First-principles data

Formula  System  Method  Remark  Result
baddeleyite (ZrO2)  Cl-vacancy pair (Cl_O–v_O), charge +2, spin 1/2, on the O site with 3 Zr at a mean 2.09 Å and the O site with 3 Zr at a mean 2.09 Å, about C1 symmetry, nucleus: Zr with 5 O at 2.02 to 2.14 Å and 1 Cl at 2.43 Å, 3.61 Å from the atom with the most spin  DD-PBE0 on HSE06 geometries  not checked against measurements; the sign means little, as η is near 1  quadrupole coupling eQVzz/h of ⁹¹Zr 52.0 MHz
a Ga vacancy with added H near the interface of Al2O3 on As-terminated In0.5Ga0.5As(001)  5.4 Å into the In0.5Ga0.5As from interface 1, the upper As-terminated (001) face of In0.5Ga0.5As against Al2O3  HISS  one site in one model; the defect moves or rebonds away from this site; not checked against measurements  binding energy (positive if bound) relative to a free H atom (Fermi level at mid-gap of In0.5Ga0.5As) 2.17 eV
surface reaction CH3CH2CH3* → CH3CH2CH2* + H* over θ-CuAl2(101) (Al/Cu termination)  -  rev-vdW-DF2  -  C-H distance in the transition state (breaking bond) 1.64 Å; magnitude of the transition state's imaginary frequency (rigid slab) 938 cm-1; net Bader charge on the adsorbate in the transition state -0.55 e; zero-point correction to the forward barrier -0.18 eV
gas-phase reaction Mo(cyclo[CH2CHCHCHCHCHCH])(CO)2 + Si(CH3)(OSiH3)3 → Mo(cyclo[CH2CHCHCHCHCHCH])(Si(OSiH3)3)(CH3)(CO)2  second reactant: a molecular model of a methyl; surface modeled: a low-k organosilicate  ωB97X-D3(BJ)  -  activation entropy at 298 K and 1 bar (from separated reactants, singlet path) -238.2 J/(mol K); zero-point contribution to the activation enthalpy (from separated reactants, singlet path) 8.0 kJ/mol